InGeSe in R$\bar{3}$m; Boltzmann equation in r2SCAN+rVV10; fractional contribution of intermode tunnelling to κ$_{ph}$ at T = 300 K from the phonon Boltzmann equation in r2SCAN 0.37 %; anisotropy factor κ$_{lat}$(max)/κ$_{lat}$(min) at T = 300 K from the BTE with the r2SCAN meta-GGA 8.52; worst-direction phonon thermal conductivity k$_{ph}$ at 300 K (Boltzmann transport, r2SCAN) 1.90 W m⁻¹ K⁻¹; mean relative phonon linewidth at 300 K (BTE, r2SCAN) 0.59 %; r2SCAN BTE lattice thermal conductivity at 300 K, averaged over x, y and z 11.41 W m⁻¹ K⁻¹
Ti$_4$SiN$_3$ in P6$_3$/mmc; phonons alone in r2SCAN, at 300 K; r2SCAN electron mean free path at 300 K, including any spin-orbit correction 3.4 nm; phonon-limited electrical resistivity at 300 K 36.89 μΩ cm
Mn2SiO4 in I-42d; hybrid DFT (HSE06); calculated E$_g$^dir 4.20 eV
delta-AuSn in P6$_3$/mmc; Eliashberg theory (on r2SCAN's linear response, with PBEsol's spin-orbit correction); λ⟨ω²⟩ (r2SCAN, with any SOC correction) 43 meV²; ω$_{log}$ (r2SCAN, with any SOC correction) 6.8 meV
Ti$_3$NbC$_4$ in Cmmm; DFT (r2SCAN); hyperbolic window width ΔE 0.00 eV; CIE 1976 a,b chroma 2; CIE L* 73; CIELAB a* 0.00; b* -2; lowest principal plasma energy 5.14 eV
AgCu2PS4 in I-42m, (213) surface; DFT (r2SCAN); γ$_{surf}$ 0.43 J/m²
La$_2$Ni$_4$GeP$_3$ in P4mm; DFT (r2SCAN); magnetization M 0.00 μB/atom
Ag$_2$InGaTe$_4$ in I$\bar{4}$, temperature: 300, mass of: Ag, mass: 63.5; Boltzmann equation in r2SCAN+rVV10, with Ag's mass set to 63.5; average lattice thermal conductivity at 300 K (BTE, r2SCAN) with the atomic mass of one element changed 1.84 W m⁻¹ K⁻¹; largest principal value of the r2SCAN BTE lattice thermal conductivity tensor at 300 K with the mass of one element artificially altered 1.89 W m⁻¹ K⁻¹; lowest directional κ$_L$ at 300 K (r2SCAN, phonon BTE, mass of one element altered) 1.74 W m⁻¹ K⁻¹; κ$_{lat}$ anisotropy ratio (max/min) at 300 K from the r2SCAN phonon BTE with mass substitution on a single element 1.09; isotopically pure average lattice thermal conductivity at 300 K (r2SCAN, BTE, one element's mass changed) 1.85 W m⁻¹ K⁻¹; mean relative phonon linewidth at 300 K (BTE, r2SCAN, one element's mass changed) 3.49 %
Al4C2SeS in I-4; rev-vdW-DF2; ρ$_{calc}$ 3.15 g/cm3; energy above the lowest-energy combination of other phases 8 meV per atom
ordered Ge$_{0.125}$Si$_{0.875}$O$_2$(01$\bar{1}$1) surface in P3$_1$21; DFT (r2SCAN); γ$_{surf}$ 1.31 J/m²
CdGeO3 in C2/c; hybrid DFT (HSE06); calculated E$_g$^dir 3.43 eV
monoclinic Ba$_2$TiO$_4$; DD-RSH-CAM with spin-orbit coupling; calculated DD-RSH-CAM minimum direct gap minus fundamental gap 0.13 eV